Calculated properties

At the DFT-r2SCAN level, InGaAl2N4 [Cm] shows a ⟨dNN⟩ (In site, 4-fold coordination) of 2.101 Å. According to DFT-r2SCAN, In4SiGe3P4 [Cm, no. 8] has a ⟨dNN⟩ (In site, 4-fold coordination) of 2.552 Å. At the DFT-r2SCAN level, ZnIn2SeS3 [Cm] shows a ⟨dNN⟩ (In site, 4-fold coordination) of 2.511 Å. At the DFT-r2SCAN level, InSi3C3N [Pm, no. 6] shows a ⟨dNN⟩ (In site, 4-fold coordination) of 2.149 Å.